DFT results

Calculations on a Ga atom (bonded to 4 O; 3.93 Å from the defect) at interstitial H (charge -1; as a hydroxyl; nearest metals Ga at 2.4 Å, Zn at 2.7 Å, In at 2.7 Å, Ga at 2.9 Å and Ga at 3.0 Å) in amorphous InGaZnO4 with r2SCAN (remark: such values missed their lab check; a learned potential made the glass; metals trap two of the electrons, and in HSE06 such forms are almost never as stable as charge +1; includes a lasting rearrangement of the glass) yield a ⁷¹Ga quadrupole coupling C_Q (eQV_zz/h) of 16.0 MHz and an asymmetry parameter η of the electric field gradient tensor of 0.57.